formula; case; theory; remark; result
clean copper (100) surface; reaction Ru(tmm)(CO)3 → Ru(tmm)(CO)2* + CO* (Ru(tmm)(CO)3 = tricarbonyl(trimethylenemethane)ruthenium), surface cell area 1.01 nm²; RPBE//r2SCAN+rVV10; not checked against measurements; reaction energy from the separated reactants to the adsorbed products, with the surface annealed 0.32 eV
AlN(0001), with NH2 on three in four of the top Al atoms and NH3 on the rest, carrying the product of RuCpEt(CO)2 → Ru(C5H5)Et(CO)* + CO; reaction Ru(C5H5)Et(CO)* + H2 → RuH(C5H5)(CO)* + C2H6, 1.00 nm² cell; r2SCAN+rVV10; "the polar slab has an unscreened field; the precursor's own reaction is doubtful"; "H–C separation at the saddle point for the bond that forms 1.51 angstrom; Ru–H separation at the saddle point for the bond that forms 1.59 angstrom; H-H separation in the transition state, bond broken in the reaction 1.70 angstrom; Ru–C separation at the saddle point for the bond that breaks 2.25 angstrom; lower bound on the saddle-point imaginary frequency 662 cm-1; ZPE contribution to the energy of the transition state measured from the separated reactants 0.13 eV"
clean tungsten (110) surface; "MoO2Br2 adsorbed on a full inhibitor layer of aniline (bound by aniline → C6H6N* + ½ H2; 2.7 per nm²), less one molecule per cell,, surface cell area 1.48 nm²"; transition-state theory on rev-vdW-DF2//r2SCAN+rVV10; "not checked against measurements; with estimated vibrations"; "Arrhenius desorption activation energy of the intact molecule at 400 °C 5.20 eV; log10 of the molecular desorption rate constant in s⁻¹ at 250 °C -31.0; log10 of the molecular desorption rate constant in s⁻¹ at 400 °C -19.8; log10 of the molecular desorption rate constant in s⁻¹ at 550 °C -12.7"
Si0.5Ge0.5(100), with OH on each dimer's Si and H on its Ge, on alternate sides of the row; reaction MoO2Cl2 → MoO2Cl* + Cl* (opening one of the surface's Si-Ge bonds), 1.22 nm² cell, gas at 10 Pa; transition-state theory on rev-vdW-DF2//r2SCAN+rVV10; "this method missed its lab check on sticking probabilities; a lower, reacted state exists; one random arrangement of the alloy; other bonds change too; with estimated vibrations"; log10 k_fwd (k_fwd in s⁻¹, adsorbed reactant) at 250 °C 6.9
amorphous MoO₃, OH coverage 4.1 nm⁻² (native MoOx model); "reaction MoCl5 → MoCl4* + Cl* at a full inhibitor layer of bis(dimethylamino)dimethylsilane (bound by SiMe2(NMe2)2 + H* → SiC4H12N* + C2H7N; 2.0 per nm²), 1.46 nm² slab cell, gas phase at 10 Pa"; transition-state theory on rev-vdW-DF2//r2SCAN+rVV10; "not checked against measurements; a product has no bond to the surface, and might desorb; a structure isn't fully relaxed; a surface atom is drawn up, over an unknown barrier; an unconfirmed saddle; one patch of a glass that a learned potential made; the product can fall back, so it assumes a further step that takes 1 s; with estimated vibrations"; "log₁₀ of the net reaction rate per surface site (s⁻¹) at 250 °C, side reactions ignored -1.8; log₁₀ of the net reaction rate per surface site (s⁻¹) at 400 °C, side reactions ignored -4.6; log₁₀ of the net reaction rate per surface site (s⁻¹) at 550 °C, side reactions ignored -6.4"
bare Co(0001); bis(cyclopentadienyl)dimethylhafnium adsorbed, 0.84 nm² cell; r2SCAN+rVV10; -; "nearest-neighbor distance from the molecule's C to surface Co 2.22 angstrom; maximum Hf-C bond strain in the molecule on adsorption 6 %; q_Bader of the adsorbed molecule 0.06 e"
bare TiN(100); "reaction MoO2Cl2 → MoO2Cl2* (between the inhibitors) at a full inhibitor layer of isopropanol (bound by iPrOH → C3H7O* + ½ H2; 5.0 per nm²), less one molecule per cell,, 1.78 nm² cell"; r2SCAN+rVV10; "not checked against measurements; a lower path may exist; the top may be a constrained point on the way into the layer"; "ΔE‡ relative to the separated reactants -0.88 eV; reaction barrier from the adsorbed state 1.14 eV"
Si(110), with one H on each top Si atom; reaction Si-H* + Si3H8 → Si-SiH2(SiH3)* + SiH4, 1.25 nm² cell; optB88-vdW//r2SCAN+rVV10; r2SCAN+rVV10 missed its lab check on barriers; "reaction barrier from the adsorbed state 2.51 eV; ΔE‡ relative to the separated reactants 2.02 eV"
amorphous HfO₂ with 6.7 OH/nm²; reaction O-H* + SiMe2(nOct)(NMe2) → O-SiMe2(nOct)* + HNMe2 (SiMe2(nOct)(NMe2) = (dimethylamino)dimethyl(octyl)silane), 2.39 nm² slab cell, gas phase at 10 Pa; transition-state theory on r2SCAN+rVV10; "this method missed its lab check on sticking probabilities; a lower path may exist; includes a rearrangement of the surface; one patch of a glass that a learned potential made"; "log₁₀ of the net reaction rate per surface site (s⁻¹) at 150 °C, side reactions ignored -8.4; log₁₀ of the net reaction rate per surface site (s⁻¹) at 250 °C, side reactions ignored -5.0; log₁₀ of the net reaction rate per surface site (s⁻¹) at 350 °C, side reactions ignored -4.8; log₁₀ of the net reaction rate per surface site (s⁻¹) at 450 °C, side reactions ignored -5.0"
amorphous Si3N4 with 4.3 NH2 and 4.3 NH per nm²; "H2O adsorbed on a full inhibitor layer of 1,2,4-triazole (bound by triazole + NH2* → C2H2N3* + NH3; 3.4 per nm²), 1.16 nm² cell, gas at 10 Pa"; transition-state theory on ωB97M-V//r2SCAN+rVV10; "r2SCAN+rVV10 missed its lab check on layers' densities and losses; one patch of a glass that a learned potential made; the slab has a lower form"; log₁₀ of the equilibrium fractional surface coverage of the undissociated molecule at 250 °C, reactions excluded -5.2
α-cristobalite SiO2(101) with 4.9 NH2 per nm²; reaction Ru(tmm)(CO)3 → Ru(tmm)(CO)2* + CO (Ru(tmm)(CO)3 = tricarbonyl(trimethylenemethane)ruthenium), 1.63 nm² cell; optB88-vdW//r2SCAN+rVV10; "not checked against measurements; the slab has a lower form; the surface is metastable, as it has a lower form"; "reaction energy before product desorption, relative to the separated reactants 0.14 eV; energy of the separated products relative to the separated reactants 0.31 eV; desorption energy of the gaseous by-product 0.17 eV"
clean TiC (100) facet; reaction RuO4 → RuO2* + O* + O*, 1.21 nm² slab cell, gas phase at 10 Pa; transition-state theory on rev-vdW-DF2//r2SCAN+rVV10; "this method missed its lab check on sticking probabilities; a structure isn't fully relaxed; its electronic state is in doubt; the path was followed in a higher electronic state"; "log₁₀ of the net reaction rate per surface site (s⁻¹) at 150 °C, side reactions ignored -2.3; log₁₀ of the net reaction rate per surface site (s⁻¹) at 250 °C, side reactions ignored 0.7; log₁₀ of the net reaction rate per surface site (s⁻¹) at 350 °C, side reactions ignored 2.7; log₁₀ of the net reaction rate per surface site (s⁻¹) at 450 °C, side reactions ignored 3.8"